Q: What does DFT-r2SCAN give for intermetallic Ta6WMo5 (#71)?
A: The a-axis lattice constant is 4.558 Å, the length of lattice vector b is 6.439 Å, the lattice parameter c is 13.62 Å, the density is 14.53 g/cm3, the mean NN distance is 2.780 Å and the shortest nearest-neighbor distance is 2.779 Å.

Q: What does DFT-HSE06 give for As1 Ba3 Na3 Sb2 (#189)?
A: The a-axis lattice constant is 8.409 Å, the lattice parameter c is 4.977 Å, the density is 4.355 g/cm3, the mean NN distance is 3.269 Å and the average distance from Ba to its 11 nearest neighbors is 3.723 Å.

Q: What does DFT-r2SCAN give for a lead dopant on a copper site (Pb_Cu) (site 1 of 2) in As1 Cu3 S4 (#31) (1 out of 12)?
A: The a-axis lattice constant is 7.716 Å, the length of lattice vector b is 6.391 Å, the lattice parameter c is 6.171 Å, the mean dopant–neighbour distance over the 4 closest atoms is 2.808 Å and the relative change in volume per atom is 5.109 %.

Q: What does HSE06+D3 give for HgPF6Br (P1)?
A: The a-axis lattice constant is 4.609 Å, the length of lattice vector b is 5.394 Å, the lattice parameter c is 5.961 Å, the density is 4.840 g/cm3, the mean NN distance is 1.810 Å and the average interlayer distance d is 5.956 Å.

Task: estimate the DFT-r2SCAN result for CoCu2Al4 (C2/m).
Answer: a-axis lattice constant 8.333 Å, length of lattice vector b 2.779 Å, lattice parameter c 8.001 Å, density 5.277 g/cm3, mean NN distance 2.526 Å and cell angle beta (conventional cell) 93.09 degrees

Task: estimate the DFT-r2SCAN result for In2Al2N3Sb (Pm).
Answer: a-axis lattice constant 6.376 Å, length of lattice vector b 3.506 Å and lattice parameter c 11.90 Å

Task: estimate the DFT-r2SCAN result for CaTcF6 (calcium technetium fluoride) (#225).
Answer: a-axis lattice constant 8.347 Å

Q: What does DFT-r2SCAN give for intermetallic Mg2RuPt9 (#123)?
A: The a-axis lattice constant is 3.914 Å and the lattice parameter c is 11.80 Å.

Q: What does DFT-r2SCAN give for InGa3As2Sb2 (C2)?
A: The a-axis lattice constant is 13.34 Å, the length of lattice vector b is 6.018 Å and the lattice parameter c is 6.021 Å.

Task: estimate the DFT-r2SCAN result for Al3 As2 Sb1 (#186).
Answer: a-axis lattice constant 4.121 Å and lattice parameter c 20.39 Å

As measured, YNiIn (P-62m) has a = 7.486, c = 3.784 Å (Fe2P type).
Task: estimate the DFT-r2SCAN result for intermetallic YNiIn (#189).
Answer: a-axis lattice constant 7.434 Å, lattice parameter c 3.767 Å, density 7.251 g/cm3, mean NN distance 2.788 Å and average distance from Y to its 11 nearest neighbors 3.100 Å

Experiment gives BN (P63mc) a = 2.553, c = 4.228 Å (wurtzite, XRD).
Q: What does DFT-r2SCAN give for w-BN (#186)?
A: The a-axis lattice constant is 2.544 Å and the lattice parameter c is 4.208 Å.

Q: What does DFT-r2SCAN give for intermetallic TaNi7 (#225)?
A: The a-axis lattice constant is 7.133 Å.

Task: estimate the r2SCAN+D3(BJ) result for Rh substituting for Mo in 3R-MoS2 (R3m) (5% Rh).
Answer: a-axis lattice constant 3.181 Å, lattice parameter c 18.38 Å, mean dopant–neighbour distance over the 6 closest atoms 2.386 Å and relative change in volume per atom 0.244 %

In the lab, YbAs (Fm-3m) shows a = 5.698 Å (NaCl type).
Q: What does DFT-r2SCAN give for rock-salt YbAs (remark: doubtful)?
A: The a-axis lattice constant is 5.774 Å.

Q: What does DFT-r2SCAN give for a barium dopant on a cesium site (Ba_Cs) (3-fold site) in Cs4In2S5 (cesium indium sulfide) (#2) (1 out of 16)?
A: The a-axis lattice constant is 8.073 Å, the length of lattice vector b is 9.720 Å, the lattice parameter c is 11.10 Å, the mean dopant–neighbour distance over the 3 closest atoms is 3.195 Å and the relative change in volume per atom is 0.457 %.

Task: estimate the DFT-r2SCAN result for a gallium dopant on a copper site (Ga_Cu) (6-fold site) in Ti3Cu3O (titanium copper oxide) (#227) (1 out of 12).
Answer: a-axis lattice constant 11.20 Å, mean dopant–neighbour distance over the 6 closest atoms 2.446 Å and relative change in volume per atom 0.610 %

Q: What does DFT-r2SCAN give for a mercury dopant on a cadmium site (Hg_Cd) in BaCaCdSb2 (barium calcium cadmium antimonide) (#36) (1 out of 6)?
A: The a-axis lattice constant is 4.748 Å, the length of lattice vector b is 18.84 Å, the lattice parameter c is 7.478 Å, the mean dopant–neighbour distance over the 4 closest atoms is 2.941 Å and the relative change in volume per atom is -0.111 %.

Q: What does DFT-r2SCAN give for Cr substituting for Fe in rhombohedral BiFeO3 (R3c) (1 in 6)?
A: The a-axis lattice constant is 5.566 Å, the lattice parameter c is 13.82 Å, the mean dopant–neighbour distance over the 6 closest atoms is 1.995 Å and the relative change in volume per atom is -0.734 %.

Task: estimate the DFT-r2SCAN result for Zr substituting for Ti in Ti2NbZn3 (P4/mmm) (1 in 8).
Answer: a-axis lattice constant 2.856 Å, lattice parameter c 11.52 Å, mean dopant–neighbour distance over the 12 closest atoms 2.842 Å and relative change in volume per atom 1.673 %

Q: What does DFT-r2SCAN give for Ba3FeTa2O9 (barium iron tantalum oxide) (#164)?
A: The a-axis lattice constant is 5.775 Å and the lattice parameter c is 7.117 Å.

Q: What does DFT-r2SCAN give for Ca3Al2P4 (calcium aluminum phosphide) (#15)?
A: The a-axis lattice constant is 12.63 Å, the length of lattice vector b is 9.821 Å and the lattice parameter c is 6.459 Å.

Task: estimate the DFT-PBEsol result for NbW4AlN6 (niobium tungsten aluminum nitride) (#156).
Answer: a-axis lattice constant 2.965 Å and lattice parameter c 18.27 Å

Task: estimate the DFT-HSE06 result for a manganese dopant on a lithium site (Mn_Li) in As1 F6 H2 Li1 O1 (#74) (1 out of 4).
Answer: a-axis lattice constant 7.755 Å, length of lattice vector b 10.66 Å, lattice parameter c 6.351 Å, mean dopant–neighbour distance over the 6 closest atoms 2.149 Å and relative change in volume per atom 3.707 %

Task: estimate the DFT-r2SCAN result for a germanium dopant on a sulfur site (Ge_S) in chalcopyrite CuGaS2 (#122) (1 out of 16).
Answer: a-axis lattice constant 5.320 Å, lattice parameter c 10.63 Å, mean dopant–neighbour distance over the 4 closest atoms 2.394 Å and relative change in volume per atom 1.169 %

Task: estimate the DFT-r2SCAN result for a bromine dopant on a selenium site (Br_Se) (site 3 of 3) in Cd2 Hg3 Se3 Te2 (#8) (1 out of 9).
Answer: a-axis lattice constant 7.843 Å, length of lattice vector b 4.531 Å, lattice parameter c 18.41 Å, mean dopant–neighbour distance over the 4 closest atoms 3.104 Å and relative change in volume per atom 2.039 %

Q: What does DFT-r2SCAN give for Sc4In2AlN7 (scandium indium aluminum nitride) (#44)?
A: The a-axis lattice constant is 3.176 Å, the length of lattice vector b is 4.522 Å and the lattice parameter c is 22.11 Å.

Q: What does DFT-r2SCAN give for a magnesium dopant on a manganese site (Mg_Mn) in intermetallic Mn2Al (#139) (1 out of 18)?
A: The a-axis lattice constant is 2.820 Å, the lattice parameter c is 8.743 Å, the mean dopant–neighbour distance over the 8 closest atoms is 2.508 Å and the relative change in volume per atom is 2.604 %.

Task: estimate the DFT-r2SCAN result for Br3 Ca3 Sb1 (#221).
Answer: a-axis lattice constant 6.110 Å, density 3.507 g/cm3, mean NN distance 3.055 Å and average distance from Ca to its 6 nearest neighbors 3.055 Å

Q: What does DFT-HSE06 give for Cs2NiAs2 (C2/c)?
A: The a-axis lattice constant is 7.244 Å, the length of lattice vector b is 14.68 Å and the lattice parameter c is 6.165 Å.

Task: estimate the DFT-PBEsol result for an aluminum dopant on a nickel site (Al_Ni) in intermetallic FePtNi2 (#123) (1 out of 16).
Answer: a-axis lattice constant 3.644 Å, lattice parameter c 3.630 Å, mean dopant–neighbour distance over the 12 closest atoms 2.599 Å and relative change in volume per atom 0.693 %

Task: estimate the DFT-PBEsol result for Rb2PuCl6 (P-3m1).
Answer: a-axis lattice constant 7.233 Å, lattice parameter c 5.883 Å, density 3.910 g/cm3, mean NN distance 2.785 Å and shortest nearest-neighbor distance 2.566 Å